## uncharged 180° domain wall in an SnS-type monolayer of Ge2SSe (Ge and S above, Ge and Se below), started on a row with a lower metal, two walls per 6 cells
DFT-LDA results
remark: not checked against measurements; the wall may be at a saddle, and functionals differ widely
DW energy EDW (negative if the striped state is preferred): 40.23 meV/Å
max. polar off-centering between DWs divided by the monodomain value: 0.81

## uncharged 180° domain wall in an SnS-type monolayer of Sn2STe (Sn and S above, Sn and Te below), initial wall position between rows, 6-cell supercell containing two walls
r²SCAN+rVV10 results
remark: not checked against measurements; the wall may be at a saddle, and functionals differ widely
DW energy EDW (negative if the striped state is preferred): 51.08 meV/Å
max. polar off-centering between DWs divided by the monodomain value: 0.94

## monolayer of NbOI2-type TiOI2 containing an uncharged 180° domain wall, started between two chains, two walls per 4 cells
DFT-LDA results
remark: not checked against measurements; the gap closes, so it's sensitive to the k-mesh; the wall may be at a saddle, and functionals differ widely
DW energy EDW (negative if the striped state is preferred): 0.11 meV/Å

## uncharged 180° domain wall in an SnS-type monolayer of Pb2STe (Pb and S above, Pb and Te below), initial wall position between rows, 10-cell supercell containing two walls
DFT (PBEsol) results
remark: not checked against measurements; the wall may be at a saddle, and functionals differ widely
DW energy EDW (negative if the striped state is preferred): 15.24 meV/Å
wall width from the steepest gradient between rows: 5.1 Å
max. polar off-centering between DWs divided by the monodomain value: 1.02